Simulation summary

PBEsol predicts that TaW4Al6 (Amm2) (remark: doubtful: the cell and its end members may not have kept one structure) has an enthalpy of mixing ΔH_mix from the Cmmm end members Ta5Al6 and W5Al6 of -1.824 meV/atom.